Calculated properties

At the DFT-PBEsol level, the (010) surface plane of La3NPBi [No. 11] (4.3 Å film) shows a surface energy of 0.78 J/m².
At the WC level, a free-standing 2D crystal of BiSbTe3 shows an electron affinity of 4.49 eV.